Simulation summary

Mg2VRh5B2 (space group P4/mbm), (110) surface by r2SCAN -> E_surf 2.2 J/m2
SmAsTe (space group Pnma), (210) surface by r2SCAN+rVV10 -> E_surf 0.9 J/m2
Li₃PS₄ (010) surface (space group Pmn2₁) by r2SCAN+rVV10 -> E_surf 0.4 J/m2
rock-salt SnTe (space group Fm-3m), (100) surface by r2SCAN+rVV10 -> E_surf 0.3 J/m2
ordered MgSiSb₁.₅P₀.₅ (111) surface (space group C2) by r2SCAN (remark: may be polar) -> E_surf 0.7 J/m2
RbNbS₃ (130) surface (space group Cmc2₁) by r2SCAN -> E_surf 0.2 J/m2
Ni₂B (112) surface (space group I4/mcm), no spin by r2SCAN -> E_surf 2.5 J/m2
BaRh₃Ga₂ (11-21) surface (space group P6/mmm) by r2SCAN -> E_surf 1.3 J/m2
InGa₂Te₃ (100) surface (space group C2/m) by r2SCAN+rVV10 -> E_surf 0.2 J/m2
Y₃Cu₅ (001) surface (space group Cmcm) by r2SCAN -> E_surf 1.2 J/m2
Rh8Zn5B4 (space group Cmmm), (150) surface by r2SCAN -> E_surf 1.8 J/m2
Cu₈Ga (110) surface (space group I4/mmm) by r2SCAN -> E_surf 1.6 J/m2
K₃EuV₂O₈ (100) surface (space group P2₁/m) by r2SCAN -> E_surf 0.4 J/m2
CuCd₂GaTe₄ (001) surface (space group I-42m) by r2SCAN+rVV10 -> E_surf 0.5 J/m2
AgCuZnGeTe₄ (121) surface (space group I-4) by r2SCAN -> E_surf 0.3 J/m2
TaNb₁₂In₃ (010) surface (space group Pmmm) by r2SCAN -> E_surf 2.2 J/m2